Calculated properties

Ho2Si4CN6 (P2_1/c), substitutional aluminum impurity at the silicon site, site 4e at 0.18 0.23 0.66 | r2SCAN with HSE06 band edges (remark: further charges may be stable) | unpaired electrons (charge 0) 1 | unpaired electrons (charge -1) 0.00
RbLuO2 (R-3m), Zr on Lu's site | r2SCAN with HSE06 band edges (remark: further charges may be stable) | unpaired electrons (charge +1) 0.00 | unpaired electrons (charge 0) 1